| Formula | Space group | System | Method | Remark | Result |
|---|---|---|---|---|---|
| CmPd3 | Pm-3m, no. 221 | - | PBEsol | not the ground state | N(E) within ~0.2 eV of EF 0.487 states/eV per atom; average vF 4.405 10⁵ m/s; spin polarization near the Fermi level 2.42 %; largest local spin magnetic moment μ_spin 6.587 μB |
| Ir2CoGe4 | - | (110) film, about 10 Å thick (on the ordered crystal's own axes), with Si for the outermost Ge | HSEsol | - | N(E) within ~0.2 eV of EF 0.384 states/eV per atom |
| (100) Ag2Ga2Zn3 surface | C2/m, no. 12 | 4.3 Å thick film | HSE06 | doubtful | N(E) within ~0.2 eV of EF 0.372 states/eV per atom |
| FeNiTi4 | - | (110)-oriented film, ≈8 Å thick, Fe → Cr substitution at the outermost Fe sites | HSE06 | - | N(E) within ~0.2 eV of EF 0.568 states/eV per atom |
| La2Rh | R-3m, no. 166 | - | r2SCAN | - | N(E) within ~0.2 eV of EF 1.044 states/eV per atom; average vF 3.598 10⁵ m/s |
| (110) Ge4NbW surface | C2/m, no. 12 | 12.4 Å thick film | PBEsol | - | N(E) within ~0.2 eV of EF 0.482 states/eV per atom |
| C2N2NbZr3 | R-3m, no. 166 | - | BEEF-vdW | - | N(E) within ~0.2 eV of EF 0.325 states/eV per atom |
| Mg2Tl | P-62m | (10-10) surface, 21.1 Å film | r2SCAN+D4 | - | N(E) within ~0.2 eV of EF 0.333 states/eV per atom |
| Nb2Te6Zr | C2/m, no. 12 | 2D form, 1-layer | LDA | doubtful: the cells may differ in a second way, such as a distortion that only some of them made, so their differences needn't come from the stated change | N(E) within ~0.2 eV of EF 0.748 states/eV per atom |
| NbPdGa | I4mm | (110) surface, 12.3 Å film | HSE06 | - | N(E) within ~0.2 eV of EF 0.430 states/eV per atom |
| Y5NiAu4 | P4/mmm | (101) surface, 3.4 Å film | HISS | - | N(E) within ~0.2 eV of EF 0.995 states/eV per atom |
| AlInZr2 | I4/mmm, no. 139 | - | PBEsol | - | N(E) within ~0.2 eV of EF 0.701 states/eV per atom; average vF 4.282 10⁵ m/s; Voigt–Reuss–Hill shear modulus 52.42 GPa; aggregate Young's modulus Y (VRH) 135.3 GPa; elastic stiffness c11 144.9 GPa; elastic stiffness c12 91.66 GPa |